Computed values

Sn5SiGe6 [P31m]
functional: GFN1-xTB (tight binding)
longitudinal sound velocity v_l (polycrystalline): 4.350 km s⁻¹
polycrystalline transverse sound velocity: 2.183 km s⁻¹
θ_D^el: 242.5 K

rock salt InSe [Fm-3m]
functional: MACE-MPA-0 (machine-learned potential)
longitudinal sound velocity v_l (polycrystalline): 3.038 km s⁻¹
polycrystalline transverse sound velocity: 1.633 km s⁻¹
θ_D^el: 182.1 K
experimental value: InSe (hexagonal): Debye temperature = 190 K

monoclinic In2Ga4AsP5 [Cm]
functional: SevenNet-l3i5 (machine-learned potential)
longitudinal sound velocity v_l (polycrystalline): 4.987 km s⁻¹
polycrystalline transverse sound velocity: 2.863 km s⁻¹
θ_D^el: 332.5 K

tetragonal MgCdZn2O4 [I-42m]
functional: DFT (PBEsol)
longitudinal sound velocity v_l (polycrystalline): 5.662 km s⁻¹
polycrystalline transverse sound velocity: 2.494 km s⁻¹
θ_D^el: 358.2 K

trigonal La2MgIn9 [P-3m1]
functional: DFT (PBE)
longitudinal sound velocity v_l (polycrystalline): 3.352 km s⁻¹
polycrystalline transverse sound velocity: 1.860 km s⁻¹
θ_D^el: 205.6 K

Li2Ag2SO [Immm]
functional: DFT (PBE)
longitudinal sound velocity v_l (polycrystalline): 3.656 km s⁻¹
polycrystalline transverse sound velocity: 1.471 km s⁻¹
θ_D^el: 190.4 K

cubic Pb [Fm-3m]
functional: MACE-MPA-0 (machine-learned potential)
longitudinal sound velocity v_l (polycrystalline): 2.216 km s⁻¹
polycrystalline transverse sound velocity: 0.947 km s⁻¹
θ_D^el: 101.2 K
experimental value: longitudinal speed of sound = 1.96 km/s (298 K), transverse speed of sound = 0.7 km/s (rolled), Debye temperature = 105 K (fcc)

zinc blende InP [F-43m]
functional: CHGNet 0.3.0 (machine-learned potential)
longitudinal sound velocity v_l (polycrystalline): 3.783 km s⁻¹
polycrystalline transverse sound velocity: 1.861 km s⁻¹
θ_D^el: 208.9 K
experimental value: longitudinal speed of sound = 5.13 km/s, transverse speed of sound = 3.1 km/s (zincblende, 300 K), Debye temperature = 321 K (zincblende, 300 K)